First-principles data

PtCoO2(0001) covered by TaB(111) | r2SCAN+rVV10 | ideal work of separation: 6.32 J m-2 | shortest distance across the interface: 2.05 Å | contact potential difference: -0.84 eV
SrMg2As2(10-11) covered by Mg(10-10) | r2SCAN+rVV10 (remark: this method failed a lab check: work of separation) | ideal work of separation: 0.71 J m-2
Bi2Se3(0001) covered by B(01-12) | r2SCAN+rVV10 | ideal work of separation: 2.19 J m-2 | shortest distance across the interface: 2.04 Å | interfacial dipole shift: 0.23 eV
AgMg(110) on C(001) (diamond structure) | r2SCAN+rVV10 (remark: this method failed its lab check) | ideal work of separation: 2.40 J m-2 | work of adhesion W_ad (at most 2γ_metal): 2.18 J m-2 | wetting angle: 0 deg
Pnma Ca2Si(100) on R-3m SnSb2Te4(0001) | r2SCAN+rVV10 | ideal work of separation: 0.99 J m-2 | shortest distance across the interface: 2.53 Å | interfacial dipole shift: -1.72 eV
Co2MnSn(100) covered by TiAlN2(001) [rock salt (100)] | r2SCAN+rVV10 | ideal work of separation: 5.42 J m-2 | shortest distance across the interface: 1.94 Å | contact potential difference: -2.61 eV
ZnTe(110) covered by La2TiO5(001) | r2SCAN+rVV10 | ideal work of separation: 0.47 J m-2 | shortest distance across the interface: 1.89 Å | interfacial dipole shift: -1.41 eV
Sc5Ge3(10-10) covered by TiIr3(100) | r2SCAN+rVV10 | ideal work of separation: 5.03 J m-2 | shortest distance across the interface: 2.42 Å | contact potential difference: 0.58 eV
P21/c GeS2(001) on P42/mnm GeO2(110) | r2SCAN+rVV10 | ideal work of separation: 0.26 J m-2 | shortest distance across the interface: 2.88 Å | interfacial dipole shift: -0.20 eV
Lu2WO6(001) covered by GeS(001) | r2SCAN+rVV10 | ideal work of separation: 0.77 J m-2 | shortest distance across the interface: 1.77 Å | interfacial dipole shift: 0.42 eV
CsAuCl3(001) covered by NbC(100) | r2SCAN+rVV10 (remark: this method failed a lab check: work of separation) | ideal work of separation: 0.32 J m-2
Rb2PtC2(10-10) covered by TaRu(111) | r2SCAN+rVV10 (remark: this method failed a lab check: work of separation) | ideal work of separation: 1.41 J m-2